Calculated properties

[DFT (r2SCAN)] tetragonal CaMnRhGe2 (#119): average volume of calcium atoms by Bader partitioning = 13.5 Å³, average volume of manganese atoms by Bader partitioning = 13.3 Å³, average volume of rhodium atoms by Bader partitioning = 21.1 Å³, average volume of germanium atoms by Bader partitioning = 21.1 Å³
[r²SCAN+U+rVV10] orthorhombic FeV16O41 (#25): E_form = -2.19 eV atom⁻¹